DFT results

α-quartz SiO2, F at an interstitial site paired with H at an interstitial site, net magnetization 1 μB (q = -1), 0 μB (q = -2)
functional: HISS
remark: one charge is never the lowest (negative U); the pair isn't bound at some charges; this method missed its lab check
charge-state transition level (1−/2−) referenced to the VBM: 6.09 eV
charge-state transition level (1−/2−) under the CBM: 2.88 eV